Computed values

| Compound | Space group | Theory | Formation energy [eV/atom] |
|---|---|---|---|
| F6NiTi | R-3, #148 | r2SCAN+rVV10 | -3.2 |
| AgTcCl6 | C2/c | r2SCAN+rVV10 | -0.9 |